Within DFT-PBEsol, rhombohedral BTO (ε_biax = +3% in the (0001) plane) is found to have an energy relative to the unstrained cell of 20.36 meV/atom and a mean in-plane stress, positive in tension of 8.118 GPa.

Within CHGNet 0.3.0 (machine-learned potential), Nb5MoN6 (space group P-6m2) (-1% biaxial strain in the (0001) plane) is found to have an energy relative to the unstrained cell of 1.527 meV/atom and a mean in-plane stress, positive in tension of -2.337 GPa.

Zr12MnCoTe4 (space group P-62m) (+3% biaxial strain in the (0001) plane, other dimensions held) was studied in SevenNet-0 (machine-learned potential), where its energy relative to the unstrained cell equals 25.11 meV/atom and its mean in-plane stress, positive in tension equals 5.908 GPa.

GaInO5Zn2 (space group P6_3/mmc) (+4.5% (0001) biaxial strain, out-of-plane dimension fixed) was studied in SevenNet-l3i5 (machine-learned potential), where its energy relative to the unstrained cell equals 45.17 meV/atom and its mean in-plane stress, positive in tension equals 11.73 GPa.

C3Ge2Si3 (space group Cmm2) (+1.5% (001) biaxial strain, out-of-plane dimension fixed) was studied in GFN1-xTB (tight binding), where its energy relative to the unstrained cell equals 6.228 meV/atom and its mean in-plane stress, positive in tension equals 4.528 GPa.

Within SevenNet-0 (machine-learned potential), orthorhombic platinum monogermanide (ε_biax = +1% in the (001) plane) is found to have an energy relative to the unstrained cell of 1.014 meV/atom and a mean in-plane stress, positive in tension of 0.964 GPa.

Within DFT-PBE, chalcopyrite copper gallium telluride (ε_biax = -1.6% in the (001) plane) is found to have an energy relative to the unstrained cell of 3.073 meV/atom and a mean in-plane stress, positive in tension of -1.122 GPa.

Within GFN1-xTB (tight binding), Si11Sn (space group Cm) (+3% (001) biaxial strain, out-of-plane dimension fixed) is found to have an energy relative to the unstrained cell of 20.81 meV/atom and a mean in-plane stress, positive in tension of 4.430 GPa.

rubidium tungstate (space group C2/m) (ε_biax = +2.25% in the (001) plane) was studied in DFT-PBEsol, where its energy relative to the unstrained cell equals 2.889 meV/atom and its mean in-plane stress, positive in tension equals 1.124 GPa.

Within DFT (r2SCAN), B2Ga3NP4 (space group R3m) ([0001]–[11-20] shear strain: +6.75%) is found to have an energy relative to the unstrained cell of 15.03 meV/atom and a shear stress of 4.731 GPa.

Mo3W (space group C2/m) (ε_biax = -1.5% in the (010) plane) was studied in EAM (force field), where its energy relative to the unstrained cell equals 11.33 meV/atom and its mean in-plane stress, positive in tension equals -7.873 GPa.

C7Ta4Ti3 (space group Cm) (ε_biax = -3% in the (001) plane) was studied in SevenNet-0 (machine-learned potential), where its energy relative to the unstrained cell equals 28.83 meV/atom and its mean in-plane stress, positive in tension equals -14.92 GPa.

γ-trilithium arsenate (ε_biax = +0.75% in the (001) plane) was studied in SevenNet-0+D3(BJ) (machine-learned potential), where its energy relative to the unstrained cell equals 0.481 meV/atom and its mean in-plane stress, positive in tension equals 0.941 GPa.

Within revTPSS, LuSc3Ga2Al2O12 (space group R3) (+1.2% uniaxial strain along [0001]) (remark: doubtful: it includes the strain energy of another functional's geometry) is found to have an energy relative to the unstrained cell of 3.082 meV/atom.

Au3K3Sb2 (space group R-3m) (uniaxial strain ε = +0.75% along [0001]) was studied in DFT-PBE, where its energy relative to the unstrained cell equals 0.164 meV/atom and its uniaxial stress, positive in tension equals 0.223 GPa.

Within DFT (r2SCAN), I4SSb4Se3 (space group Pm) (uniaxial strain ε = +1% along [100]) (remark: doubtful: it includes the strain energy of another functional's geometry) is found to have an energy relative to the unstrained cell of -2.141 meV/atom.

Within PET-OMAD-S (machine-learned potential), monoclinic BaBiO3 (space group C2/m) (+3% biaxial strain in the (100) plane, other dimensions held) is found to have an energy relative to the unstrained cell of 23.27 meV/atom and a mean in-plane stress, positive in tension of 7.009 GPa.

GeSe4Sn (space group P2/m) (ε_biax = +3% in the (100) plane) was studied in DFT (LDA) (remark: doubtful), where its energy relative to the unstrained cell equals 11.04 meV/atom.

HgSTeZn (space group P3m1) (+1.5% (0001) biaxial strain, out-of-plane dimension fixed) was studied in DFT-PBEsol, where its energy relative to the unstrained cell equals 4.080 meV/atom and its mean in-plane stress, positive in tension equals 1.774 GPa.

HZO (space group P2_1/m) (+2.4% (010) biaxial strain, out-of-plane dimension fixed) was studied in PET-OMat-S (machine-learned potential), where its energy relative to the unstrained cell equals 13.57 meV/atom and its mean in-plane stress, positive in tension equals 7.285 GPa.

HfO8Zr3 (space group Pmm2) (ε_biax = +1% in the (010) plane) was studied in DFT (r2SCAN), where its energy relative to the unstrained cell equals 1.954 meV/atom and its mean in-plane stress, positive in tension equals 2.705 GPa.

hafnia (space group P4_2/nmc) (uniaxial strain ε = +3% along [001]) was studied in PET-OMAD-S (machine-learned potential), where its energy relative to the unstrained cell equals 7.910 meV/atom and its uniaxial stress, positive in tension equals 7.418 GPa.

Within PET-OMat-S (machine-learned potential), D022 GaMn3 (uniaxial strain ε = +1% along [100]) is found to have an energy relative to the unstrained cell of 0.093 meV/atom and a uniaxial stress, positive in tension of 0.093 GPa.

BaO6PbZr2 (space group I4mm) (uniaxial strain ε = +1% along [100]) was studied in MACE-MPA-0 (machine-learned potential), where its energy relative to the unstrained cell equals 0.860 meV/atom and its uniaxial stress, positive in tension equals 1.801 GPa.